First-principles data

MgCdZn2Te4 (Pm), As substituting for Te (next to 1 Cd, 2 Mg and 1 Zn), 12.5% As; r2SCAN; a 7.368 Å; cell length b 4.394 Å; cell length c 7.532 Å; average bond length at the dopant site (4 nearest neighbors) 2.530 Å; volumetric strain based on volume per atom -3.228 %